Crystal & Space group & Case & Functional & Remark & Result & measured \\
\hline
Zn$_{2}$STe & P3m1 & - & SCAN & - & ΔH$_{f}$ -0.6 eV atom⁻¹ & - \\
FeCoO$_{4}$ & - & two-dimensional structure, +3% biaxial strain in its plane & PBEsol & - & average nearest-neighbor distance 1.871 Å; height difference Δz between the highest and lowest atoms 1.817 Å; maximum first-shell O–neighbour separation r$_{max}$ 1.886 Å & - \\
Sr$_{2}$HfTiO$_{6}$ & Amm2 & +4.5% shear strain between [001] and [100] & PBE & - & average nearest-neighbor distance 2.084 Å; minimum first-shell distance around Hf 2.025 Å; maximum first-shell Hf–neighbour separation r$_{max}$ 2.110 Å & - \\
La$_{2}$ScAlO$_{6}$ & I4/m & - & PBEsol & - & ρ 6.246 g/cm3; average nearest-neighbor distance 2.030 Å; lattice parameter along the a axis 5.494 Å; cell parameter along the c axis 7.852 Å; average distance from the La site to its 4 nearest neighbors 2.470 Å & - \\
wurtzite indium antimonide & - & +1.5% shear strain between [0001] and [11-20] & r²SCAN & doubtful: so small a gap may close between the k-points & calculated band-gap energy 0.1 eV & unstrained InSb (sphalerite, F-43m): band gap 0.17 eV (300 K, direct) \\
SnGeSeTe & R3m & - & HSE06@PBE & - & calculated band-gap energy 0.7 eV & - \\
Si$_{2}$GeSn & R3m & - & r²SCAN & without LO-TO splitting & highest optical phonon frequency at Γ 439 1/cm & - \\
Cs2AgBiBr6 & P4/mmm & P4/mmm order with 33% unlike pairs & PBE & - & total-energy difference E − E(ordered Fm$\bar{3}$m) 52.44 meV per atom & - \\
NbCo$_{2}$NiSi$_{2}$ & Pmn2$_{1}$ & - & SevenNet-l3i5 (machine-learned potential) & - & cell volume per atom 12 Å3/atom & - \\
rock-salt CaO & Fm-3m & +2% biaxial strain in the (001) plane & PBE & - & calculated minimum vertical band gap 4.012 eV & unstrained CaO (NaCl structure, Fm-3m): smallest direct gap 6.88 eV (2 K, at X) \\
Al$_{3}$PAs$_{2}$ & P3m1 & - & LDA (VWN) & - & m$_{e}$* 0.32 mₑ & - \\
SnGeSiN$_{4}$ & Pm & +3% biaxial strain in the (100) plane & PBE & - & lattice parameter along the a axis 8.096 Å; unit cell dimension b 3.241 Å; cell parameter along the c axis 8.515 Å; ρ 4.758 g/cm3; average nearest-neighbor distance 1.843 Å; minimum first-shell distance around Sn 2.011 Å & - \\
CoNiSiO4 & P21/c & - & r²SCAN & - & magnetic moment per atom 0.0 μB per atom & - \\
LiCuZr4Sb6 & I-42m & -3% uniaxial strain along [110] & PET-OMat-S (machine-learned potential) & - & cell volume per atom 22 Å3/atom & - \\
SnSi7 & R3 & at 3 GPa & PBEsol & - & volumetric change -3.439 % & - \\
MoSSe & P6$_{3}$mc & - & PBE+D3(BJ) & - & cell volume per atom 18 Å3/atom & - \\
In$_{2}$Ga$_{2}$P$_{3}$Sb & Amm2 & - & PBEsol & - & maximum first-shell P–neighbour separation r$_{max}$ 2.599 Å & - \\
InGa$_{2}$AlO$_{6}$ & R3 & +0.5% uniaxial strain along [1-100] & PBEsol & - & strain energy 0.178 meV per atom; σ (uniaxial, tension positive) 1.275 GPa & - \\
GaAlN$_{2}$ & P3m1 & - & optB88-vdW & doubtful: it includes the strain energy of another functional's geometry & ΔH$_{f}$ -1.1 eV atom⁻¹ & - \\
WMo$_{3}$S$_{6}$Se$_{2}$ & Pmm2 & - & HSE06@PBE & - & calculated minimum vertical band gap 1.770 eV & - \\
Nb2O5 & Pmm2 & - & r²SCAN & - & calculated band-gap energy 1.8 eV & Nb2O5 (orthorhombic, Pbam): band gap 3.5 eV \\
TiSi$_{3}$O$_{8}$ & P3m1 & +3% biaxial strain in the (10-10) plane & GLLB-SC & - & harmonic average of the effective mass of holes over crystal directions 1.788 mₑ & - \\
MgFe$_{3}$Hg$_{3}$O$_{8}$ & C2/m & - & PBE+U & - & max. atomic spin moment m$_{s}$ 4.220 μB & - \\
AgCuAl$_{6}$ & P4/mmm & -0.8% biaxial strain in the (001) plane & EAM (force field) & - & cell volume per atom 16 Å3/atom & - \\
gadolinium orthogallate & R3c & - & PBE & - & cell volume per atom 12 Å3/atom & - \\
GaAl$_{3}$O$_{6}$ & R$\bar{3}$ & +3% uniaxial strain along [0001] & PBEsol & - & strain energy 7.217 meV per atom; σ (uniaxial, tension positive) 8.414 GPa & - \\
Ga7P4As2Sb & R3m & -0.75% uniaxial strain along [0001] & PET-OMAD-S+D3(BJ) (machine-learned potential) & - & strain energy 0.442 meV per atom; σ (uniaxial, tension positive) -0.927 GPa & - \\
NbW$_{3}$S$_{8}$ & Imm2 & - & GFN1-xTB (tight binding) & - & average DOS within approximately ±0.4 eV of the Fermi level 0.356 states/eV per atom & - \\
Hg$_{6}$S$_{2}$Se$_{3}$Te & P3m1 & +2% biaxial strain in the (0001) plane & r²SCAN & - & strain energy 5.828 meV per atom; mean in-plane normal stress in the tension-positive convention 1.569 GPa & - \\
Rb2AgMnF6 & Fm-3m, No. 225 & +1.6% [111] uniaxial strain & PBEsol & - & calculated band-gap energy 0.0 eV & - \\
InGaSb2 & P3m1 & +1% biaxial strain in the (0001) plane & WC & without LO-TO splitting & highest optical phonon frequency at Γ 208 1/cm & - \\
double perovskite LiSr2ReO6 & Fm-3m & +3% uniaxial strain along [111] & PBEsol & - & strain energy 5.354 meV per atom; σ (uniaxial, tension positive) 4.720 GPa & - \\